When an ordered monolayer of the phosphonic acid C2H7O3P (R-PO(OH)2 → RPO3H* + H*, R = ethyl, H* on a surface anion) on bare monoclinic HfO2(-111) (2.29 molecules per nm², 1 per cell) is calculated with rev-vdW-DF2 (remark: this kind of calculation missed its lab check; such changes were mostly too negative; protons moved, so the layer isn't quite the equation's product), the work function shift relative to the uncoated surface, from the vacuum potential step in the absence of band bending is -1.42 eV. When the conversion of adsorbed Mo(NH)F2 to adsorbed Mo(HF)NF on Mo/N-terminated β-Mo2N(001) is calculated with harmonic transition-state theory on RPBE//rev-vdW-DF2 (remark: no saddle, and the path may rise further), the log10 of the forward rate constant in s⁻¹ at 200 °C is -5.2, the log10 of the forward rate constant in s⁻¹ at 300 °C is -1.8 and the log10 of the forward rate constant in s⁻¹ at 400 °C is 0.6. We ran DFT (r2SCAN) on an In atom (bonded to 4 O and 1 H; to 5 O without the defect; 1.91 Å from the defect) at an O vacancy holding two H (charge 0; as two H on metals; the missing O was bonded to 1 In, 2 Ga and 1 Zn; nearest metals Ga at 1.8 Å, Ga at 2.1 Å, In at 2.1 Å, Zn at 2.6 Å and Zn at 3.6 Å) in amorphous InGaZnO_x (In/Ga/Zn molar ratio 1/2/1) (remark: not checked against measurements; a learned potential made the glass; with the core hole its sign may differ) and found that its initial-state In 1s core-level shift (CLS) from the mean In binding energy in the defect-free film is 0.16 eV and its In 1s binding energy shift in the initial-state approximation, relative to the same atom without the defect is 0.55 eV. We ran r2SCAN+rVV10 on a shorted capacitor of wurtzite Al0.67Sc0.33N (0001) between Al(111) electrodes (8 cation planes thick, ordered alloy with zigzag chains of the rarer cation, fcc Al strained to fit the film, abrupt single-domain model, with 2/3 N added for each outermost cation at its top interface, polarized toward the top interface, planes counted from the interface that the polarization points away from) (remark: not checked against measurements; an electrode reconstructed) and found that its out-of-plane polar off-centering of cations relative to anions in cation plane 7 is 0.50 angstrom and its out-of-plane polar off-centering of cations relative to anions in cation plane 8 is 0.52 angstrom.